Computed values

According to r2SCAN molecular dynamics, a recoil event initiated on the magnesium sublattice of magnesium monoxide [Fm3̄m, #225] (184-atom simulation box at 0 K, one trajectory at recoil energy 61.6 eV, 6 bonded O neighbours, knock-on along [0.39 -0.47 -1] at 32° to the direction towards one of them, O atom 1.8 Å forward along the recoil axis and 1.1 Å off it) has a time to peak potential energy of 64.6 fs, a distance of the primary knock-on atom (PKA) from its initial position when the potential energy is highest of 3.34 Å, a minimum Mg–Mg distance reached in the cell of 1.53 Å, a Mg–O distance of closest approach in the simulation cell of 1.21 Å and a minimum O–O distance reached in the cell of 1.37 Å.